crystal  system  method  remark  log10(s$_{r}$) at 300 °C, with s$_{r}$ the reactive sticking coefficient without blocking by the layer
reaction Mo(CH2CHCH2)Cp(CO)2* → Mo(CH2CHCH2)Cp(CO)* + CO* on Mo(321) precovered with 1.8 (Cp) per nm²  1.67 nm² surface supercell  harmonic transition-state theory on r2SCAN+rVV10//rev-vdW-DF2  the same calculation in rev-vdW-DF2 missed its lab check on clean surfaces' barriers; may be too fast, as any rise to the separated fragments isn't counted  0.0